Calculated properties

According to hybrid DFT (HSE06), Zr3Cu in P4/mmm (remark: without LO-TO splitting) has a highest optical phonon frequency at Γ of 193 cm⁻¹.
According to SevenNet-l3i5+D3(BJ) (machine-learned potential), K₂FeGeTe₄ in I4̄2m, tetragonal (-1% uniaxial strain along [001]) (remark: without LO-TO splitting) has a highest optical phonon frequency at Γ of 200 cm⁻¹.
At the PET-OMat-S (machine-learned potential) level, LiRhTe2 in P-3m1 (remark: without LO-TO splitting) shows a highest optical phonon frequency at Γ of 265 cm⁻¹.
According to PET-MAD-S 1.6+D3(BJ) (machine-learned potential), InSbCl₆ in P312, trigonal (remark: without LO-TO splitting) has a highest optical phonon frequency at Γ of 265 cm⁻¹.
According to DFT (r2SCAN), Ag₂LiGaF₆ in Fm3̄m, cubic (remark: without LO-TO splitting) has a highest optical phonon frequency at Γ of 571 cm⁻¹.
At the rVV10 level, rock-salt VC (+2.25% shear strain between [110] and [001]) (remark: without LO-TO splitting) shows a highest optical phonon frequency at Γ of 517 cm⁻¹.
At the DFT (PBEsol) level, Nb3TiMo4 in P4/mmm (remark: without LO-TO splitting) shows a highest optical phonon frequency at Γ of 282 cm⁻¹.
According to DFT (r2SCAN), Sr4CaS5 in I4/mmm (remark: without LO-TO splitting) has a highest optical phonon frequency at Γ of 294 cm⁻¹.
At the DFT (PBEsol) level, Ga₄NP₂As in Cm, monoclinic (-1.2% biaxial strain in the (001) plane) (remark: without LO-TO splitting) shows a highest optical phonon frequency at Γ of 569 cm⁻¹.
At the PET-OMat-S (machine-learned potential) level, Cu₂GaSi in P4/mmm, tetragonal (remark: without LO-TO splitting) shows a highest optical phonon frequency at Γ of 246 cm⁻¹.
At the PET-MAD-S 1.6 (machine-learned potential) level, CdInAsS in R3m, rhombohedral (remark: without LO-TO splitting) shows a highest optical phonon frequency at Γ of 267 cm⁻¹.
According to PET-OMat-S (machine-learned potential), Sr3FeCu2O6 in C2/m (on the lattice of Ca3FeCu2O6) (remark: without LO-TO splitting) has a highest optical phonon frequency at Γ of 577 cm⁻¹.